DFT results

DFT (PBEsol) run on ordered PbSe₀.₅Te₀.₅ (Fd-3m, #227) finished: E − E(Imma ordering) = -14.06 meV/atom
DFT-LDA run on Ca₅PdAg₄ (P4/mmm, #123) finished: formation energy per atom = -0.4 eV atom⁻¹
MS-PBEl run on Sr₂FeNbO₆ (strontium iron niobate) (C2/m, #12), +1.2% [010] uniaxial strain (remark: not the ground state) finished: magnetic moment = 0.1 μ_B/atom
SCAN run on BaPbTi2O6 (Amm2), +1.6% uniaxial strain along [010] finished: computed minimum vertical band gap = 2.845 eV
WC run on B₂Al₃As₄Sb (Imm2, #44) finished: computed minimum vertical band gap = 0.227 eV
r2SCAN meta-GGA run on Ga₄SnSb₂Te (Fmm2, #42), +1.6% biaxial strain parallel to (001) finished: a-axis lattice constant = 8.866 Å, b-axis length = 26.54 Å, lattice parameter c = 12.22 Å, density = 5.328 g/cm^3, average nearest-neighbour interatomic distance = 2.657 Å, shortest bond length from Sn to its first coordination sphere = 2.614 Å
PBE0-1/3 run on Mg₂AgCl₅ (Cmcm, #63) (remark: without LO-TO splitting) finished: highest optical phonon frequency at Γ = 331 cm⁻¹
DFT (PBEsol) run on SrCu₂AsF₈ (P-1, #2) finished: magnetic moment = 0.1 μ_B/atom
SevenNet-l3i5+D3(BJ) (machine-learned potential) run on Sc2PbZrO6 (R3) finished: formation energy per atom = -3.0 eV atom⁻¹
LC-ωPBE run on Zn2Sn2As3P (C2) finished: computed VBM–CBM gap = 5.6 eV
DFT (PBEsol) run on BeZn₅S₄Te₂ (P3m1, #156) finished: electron band mass = 0.15 m_e
SevenNet-0 (machine-learned potential) run on CaZrP₂O₈ (C2/m, #12) finished: lowest optical phonon frequency at Γ (imaginary shown as negative) = 58.30 cm⁻¹
DFT (PBEsol) run on Pt₁₀SnPb (Pmmm, #47) finished: density of states within about 0.4 eV of the Fermi energy = 0.836 states/eV per atom, arithmetic mean of the Voigt and Reuss shear moduli = 51.59 GPa, Hill Young's modulus EH = 144.2 GPa, ν_VRH = 0.398, aggregate compressional wave velocity VP = 3.921 km/s, shear sound speed (polycrystalline) = 1.617 km/s
DFT-LDA run on Mg₄La₂PtAg (Amm2, #38) finished: density of states within about 0.2 eV of the Fermi energy = 0.564 states/eV per atom
HSE06 hybrid DFT run on rutile vanadium dioxide (P4₂/mnm, #136), under +4.5% shear between [001] and [100] (remark: doubtful: the cells may be in different spin or electronic states, so their differences needn't come from the stated change) finished: computed VBM–CBM gap = 1.5 eV; vs expt.: unstrained VO2 (P21/c): band gap 0.6 eV
r2SCAN meta-GGA run on PbTiAs₂O₈ (C2/m, #12) finished: harmonic average of the effective mass of holes over crystal directions = 1.081 m_e